Calculated properties

| Crystal | Symmetry | System | Method | Remark | Result |
|---|---|---|---|---|---|
| trigonal TaSnS₃Se | P3m1, trigonal | in the VSnS₃Se lattice | DFT-PBE | - | density of states within about 0.2 eV of the Fermi level 0.341 states/eV per atom |
| hexagonal NbMoN₂ | P6̄m2, hexagonal | - | DFT-PBEsol | - | density of states within about 0.2 eV of the Fermi level 0.438 states/eV per atom; mean Fermi velocity 4.055 10⁵ m/s |
| rhombohedral ZrTaC₂ | R3̄m, rhombohedral | +2.4% strain along [0001], no Poisson relaxation | r2SCAN+rVV10 | - | density of states within about 0.2 eV of the Fermi level 0.272 states/eV per atom; mean Fermi velocity 7.702 10⁵ m/s |
| cubic Ir₃Pt | Pm3̄m, cubic | in the Ni₃Pt lattice | WC | - | density of states within about 0.2 eV of the Fermi level 0.813 states/eV per atom; mean Fermi velocity 6.427 10⁵ m/s |
| rhombohedral Nb₂CN | R3̄m, rhombohedral | -0.5% equibiaxial strain in (101̄0) | DFT (LDA) | - | density of states within about 0.2 eV of the Fermi level 0.317 states/eV per atom; mean Fermi velocity 7.354 10⁵ m/s |
| orthorhombic PtSi | - | under biaxial strain of +2.4% in the (001) plane, other dimensions fixed | DFT-PBE | - | density of states within about 0.2 eV of the Fermi level 0.253 states/eV per atom; energy relative to the unstrained cell 18.87 meV/atom; mean in-plane stress, positive in tension 7.800 GPa |
| monoclinic IrNi₃Si₄ | Pm, monoclinic | - | DFT-PBE | - | density of states within about 0.2 eV of the Fermi level 0.277 states/eV per atom |
| orthorhombic Nb₄CN₃ | Cmmm, orthorhombic | +4.5% [001]/[100] shear strain | vdW-DF | - | density of states within about 0.2 eV of the Fermi level 0.437 states/eV per atom; energy relative to the unstrained cell 13.82 meV/atom; shear stress 8.619 GPa |
| layered perovskite Sr2MoO4 | I4/mmm | on the lattice of Sr2SnO4 | DFT-PBE | - | density of states within about 0.2 eV of the Fermi level 0.321 states/eV per atom; spin polarisation near the Fermi level 68.25 %; largest spin moment on one atom 1.345 μB |
| rhombohedral Ni₂CuSn | R3m, rhombohedral | +2% equibiaxial strain in (0001) | DFT-PBEsol | - | density of states within about 0.2 eV of the Fermi level 0.525 states/eV per atom; energy relative to the unstrained cell 9.546 meV/atom; mean in-plane stress, positive in tension 5.953 GPa |
| B2 RuTa | Pm3̄m, cubic | - | DFT-r2SCAN | - | density of states within about 0.2 eV of the Fermi level 1.506 states/eV per atom; mean Fermi velocity 3.454 10⁵ m/s |
| orthorhombic Ti₃Mn₃InBi | Amm2, orthorhombic | - | DFT-r2SCAN | doubtful | density of states within about 0.2 eV of the Fermi level 0.764 states/eV per atom; spin polarisation near the Fermi level -2.46 %; largest spin moment on one atom 3.322 μB |